Simulation summary

[transition-state theory on rev-vdW-DF2//r2SCAN+rVV10] otherwise H-covered Si(001)-2×1, reaction BH2* + H* → BH* + H2(g) (elimination from an adsorbed fragment; the group's H leaves with the other site's H) at neighbouring atoms of two dimers in one row (Ge-BH2 and Ge-H), 2.36 nm² cell (remark: not checked against measurements; a lower path may exist; other bonds change too; the surface rearranged as it relaxed): log10 k (k in s⁻¹) at 400 °C = -4.5, log10 k (k in s⁻¹) at 600 °C = -0.2, log10 k (k in s⁻¹) at 800 °C = 2.6, log10 k (k in s⁻¹) at 1000 °C = 4.5
[transition-state theory on ωB97M-V//r2SCAN+rVV10] hydroxylated MgO(111) with 13.1 μ-OH per nm², reaction O-H* + HfCl4 → O-HfCl3* + HCl (first ligand exchange), 0.91 nm² simulation cell (remark: r2SCAN+rVV10 missed its lab check on barriers): log10 of the rate coefficient in s⁻¹ for crossing the barrier out of the adsorbed state at 100 °C = 6.5, log10 of the rate coefficient in s⁻¹ for crossing the barrier out of the adsorbed state at 200 °C = 7.9, log10 of the rate coefficient in s⁻¹ for crossing the barrier out of the adsorbed state at 300 °C = 8.8, log10 of the rate coefficient in s⁻¹ for crossing the barrier out of the adsorbed state at 400 °C = 9.4
[transition-state theory on r2SCAN+rVV10] H-covered Si(001)-2×1, reaction SiCl2(g) + H* → SiHCl2* (insertion in a surface bond) at a surface Si atom, 2.36 nm² cell (remark: not checked against measurements): log10 of the rate coefficient in s⁻¹ for crossing the barrier out of the adsorbed state at 800 °C = 9.8, log10 of the rate coefficient in s⁻¹ for crossing the barrier out of the adsorbed state at 1000 °C = 10.2
[transition-state theory on ωB97M-V//r2SCAN+rVV10] α-cristobalite SiO2(101) with 4.9 single Si-OH groups per nm², reaction O-SiHCl2* + H2O + H2O → O-SiHCl(OH)* + HCl + H2O (co-reactant's ligand exchange; following O-H* + SiHCl3 → O-SiHCl2* + HCl; the grafted Si is bonded to one O of the surface), 1.63 nm² simulation cell (remark: r2SCAN+rVV10 missed its lab check on barriers; a higher saddle may lie on the way; the products lie above the transition state): log10 of the rate coefficient in s⁻¹ for crossing the barrier out of the adsorbed state at 100 °C = 4.3, log10 of the rate coefficient in s⁻¹ for crossing the barrier out of the adsorbed state at 200 °C = 5.9, log10 of the rate coefficient in s⁻¹ for crossing the barrier out of the adsorbed state at 300 °C = 6.9, log10 of the rate coefficient in s⁻¹ for crossing the barrier out of the adsorbed state at 400 °C = 7.6